Simulation summary

Calculations on S→Al substitution (S in place of Al) at the Σ3 (111)[1-10] symmetric tilt GB in CsCl-structure RuAl (one solute atom per 0.62 nm²) with DFT (r2SCAN) (remark: not checked against measurements) yield an energy change on moving the solute from a substitutional site in bulk RuAl to the most stable segregation site of -0.52 eV.